Simulation summary

| Formula | Space group | Method | Remark | Result | measured |
|---|---|---|---|---|---|
| Ba4Ir2O9 | P-3m1 | DFT (r2SCAN) | the magnetic order is undecided | largest atomic moment 0.80 μB; magnetisation 0.20 T; size of the spin polarisation at Fermi level 100 %; lead of parallel spins over the best other order 2 meV per magnetic atom | - |
| Mn2RhAu | P4/nmm | DFT (r2SCAN) | - | largest atomic moment 4.03 μB; magnetisation 0.00 T; size of the spin polarisation at Fermi level 0.00 %; lead of parallel spins over the best other order -135 meV per magnetic atom | - |
| triclinic Ba₁₂MoSn₄P₁₀Cl | P1, triclinic | r2SCAN+rVV10 | - | largest atomic moment 2.86 μB; magnetisation 0.00 T; lead of parallel spins over the best other order -2 meV per magnetic atom | - |
| tetragonal OsIrAl₃ | I4mm, tetragonal | DFT (r2SCAN) | the magnetic order is undecided | largest atomic moment 0.08 μB; magnetisation 0.01 T; size of the spin polarisation at Fermi level 43 % | - |
| Ni3MoO6 | R3 | r2SCAN+U | - | largest atomic moment 1.65 μB; magnetisation 0.00 T; lead of parallel spins over the best other order -8 meV per magnetic atom | - |
| garnet Y₃Fe₃Sc₂O₁₂ | - | r2SCAN+U | - | largest atomic moment 3.76 μB; magnetisation 0.00 T; lead of parallel spins over the best other order -15 meV per magnetic atom | - |
| hexagonal Laves phase MgCo₂ | - | DFT (r2SCAN) | - | largest atomic moment 1.87 μB; magnetisation 0.95 T; size of the spin polarisation at Fermi level 61 %; lead of parallel spins over the best other order 66 meV per magnetic atom | - |
| monoclinic Sc₄Mg₁₁Si | P2₁/m, monoclinic | DFT (r2SCAN) | - | largest atomic moment 0.37 μB; magnetisation 0.00 T; size of the spin polarisation at Fermi level 0.00 %; lead of parallel spins over the best other order -41.2 meV per magnetic atom | - |
| RbBa3Ir6O19 | P21 | DFT (r2SCAN) | - | largest atomic moment 0.41 μB; magnetisation 0.00 T; size of the spin polarisation at Fermi level 0.00 %; lead of parallel spins over the best other order -9 meV per magnetic atom | - |
| triclinic LiMg₄AlV₄O₁₀ | P1̄, triclinic | r2SCAN+U | - | largest atomic moment 2.17 μB; magnetisation 0.00 T; lead of parallel spins over the best other order -217 meV per magnetic atom | - |
| tetragonal Nb₄MnAlSi₂ | I4/mcm, tetragonal | DFT (r2SCAN) | - | largest atomic moment 2.93 μB; magnetisation 0.00 T; size of the spin polarisation at Fermi level 0.00 %; lead of parallel spins over the best other order -35 meV per magnetic atom | - |
| triclinic Cs₂NiAlMo₄O₁₆ | P1̄, triclinic | r2SCAN+U | - | largest atomic moment 1.00 μB; magnetisation 0.00 T; lead of parallel spins over the best other order -2 meV per magnetic atom | - |
| trigonal GdIn₃Ga₈F₃₆ | P321, trigonal | DFT (r2SCAN) | the magnetic order is undecided | largest atomic moment 6.84 μB; magnetisation 0.13 T; lead of parallel spins over the best other order 0.0 meV per magnetic atom | - |
| KGdH4 | Pnma | DFT (r2SCAN) | - | largest atomic moment 6.85 μB; magnetisation 0.00 T; lead of parallel spins over the best other order -5.2 meV per magnetic atom | - |
| CuTiS2 | R3m | DFT (r2SCAN) | the magnetic order is undecided | largest atomic moment 0.18 μB; magnetisation 0.04 T; lead of parallel spins over the best other order 0.0 meV per magnetic atom | - |
| orthorhombic CoTeSe | Pca2₁, orthorhombic | DFT (r2SCAN) | - | largest atomic moment 1.13 μB; magnetisation 0.20 T; size of the spin polarisation at Fermi level 93 %; lead of parallel spins over the best other order 92 meV per magnetic atom | - |
| Y19Hf2N23 | P4/mmm | DFT (r2SCAN) | the magnetic order is undecided | largest atomic moment 0.08 μB; magnetisation 0.01 T; size of the spin polarisation at Fermi level 15 % | - |
| hexagonal LaNi₂Pt₃ | P6/mmm, hexagonal | DFT (r2SCAN) | the magnetic order is undecided | largest atomic moment 0.39 μB; magnetisation 0.00 T; size of the spin polarisation at Fermi level 0.00 %; lead of parallel spins over the best other order -2 meV per magnetic atom | - |
| tetragonal In₃Ti₈O₄Te₈ | P4/mmm, tetragonal | DFT (r2SCAN) | - | largest atomic moment 0.63 μB; magnetisation 0.00 T; size of the spin polarisation at Fermi level 0.00 %; lead of parallel spins over the best other order -42 meV per magnetic atom | - |
| tetragonal Sr₁₆BeCr₇W₈O₄₈ | I4/m, tetragonal | r2SCAN+U | - | largest atomic moment 2.38 μB; magnetisation 0.10 T; lead of parallel spins over the best other order -78 meV per magnetic atom | - |
| VW12Pb | I4/mmm | DFT (r2SCAN) | the magnetic order is undecided | largest atomic moment 1.45 μB; magnetisation 0.07 T; size of the spin polarisation at Fermi level 1 %; lead of parallel spins over the best other order 1 meV per magnetic atom | - |
| Al5Ta24Se49 | Cm | r2SCAN+D4 | the magnetic order is undecided | largest atomic moment 0.19 μB; magnetisation 0.01 T; size of the spin polarisation at Fermi level 12 % | - |
| cubic FeIr₂Be | Fm3̄m, cubic | DFT (r2SCAN) | - | largest atomic moment 3.28 μB; magnetisation 0.98 T; size of the spin polarisation at Fermi level 77 %; lead of parallel spins over the best other order 115 meV per magnetic atom | - |
| cubic PbCu₄Au₃O₁₂ | Im3̄, cubic | r2SCAN+U | - | largest atomic moment 0.82 μB; magnetisation 0.00 T; size of the spin polarisation at Fermi level 0.00 % | - |
| inverse spinel NiFe2O4 | Imma | DFT (r2SCAN) | - | largest atomic moment 3.82 μB; magnetisation 0.33 T; lead of parallel spins over the best other order -299 meV per magnetic atom | NiFe2O4 (Fd-3m): ordered moment = 4.73 μB (for Fe, octahedral site, neutron diffraction); NiFe2O4 (spinel, Fd-3m): saturation magnetisation = 0.339 T (298 K) |
| Zn36SiSe35 | P31m | DFT (r2SCAN) | - | largest atomic moment 0.34 μB; magnetisation 0.00 T; lead of parallel spins over the best other order -3 meV per magnetic atom | - |
| Ba3FeN3 | P63/m | DFT (r2SCAN) | - | largest atomic moment 1.56 μB; magnetisation 0.00 T; lead of parallel spins over the best other order -53 meV per magnetic atom | - |
| triclinic PbLa₇Cu₁₆O₃₂ | P1, triclinic | hybrid DFT (HSE06) | the magnetic order is undecided | largest atomic moment 0.71 μB; magnetisation 0.02 T; lead of parallel spins over the best other order -2 meV per magnetic atom | - |
| cubic Co₇Ga | Fm3̄m, cubic | DFT (r2SCAN) | - | largest atomic moment 1.95 μB; magnetisation 1.56 T; size of the spin polarisation at Fermi level 69 %; lead of parallel spins over the best other order 123 meV per magnetic atom | - |
| Ca7BeNb8F48 | P1 | DFT (r2SCAN) | the magnetic order is undecided | largest atomic moment 0.49 μB; magnetisation 0.09 T; lead of parallel spins over the best other order 0.0 meV per magnetic atom | - |
| hexagonal PaGe | P6₃/mmc, hexagonal | DFT (r2SCAN) | - | largest atomic moment 0.33 μB; magnetisation 0.00 T; size of the spin polarisation at Fermi level 0.00 %; lead of parallel spins over the best other order -11 meV per magnetic atom | - |
| monoclinic Mn₈Sb₁₅AsO₃₃ | Pm, monoclinic | r2SCAN+U | - | largest atomic moment 4.19 μB; magnetisation 0.00 T; lead of parallel spins over the best other order -27 meV per magnetic atom | - |